Computed values

[ωB97M-V/SMD//B3LYP-D4 with no outer waters] [Ti(NH₃)(OH)₄(H₂O)] in water, distorted octahedral, singlet: titanium–ammonia Wiberg bond order = 0.30, smallest Wiberg bond order among the Ti–OH bonds = 0.84, maximum Ti–OH Wiberg bond index = 0.92, WBI(Ti–OH₂) = 0.15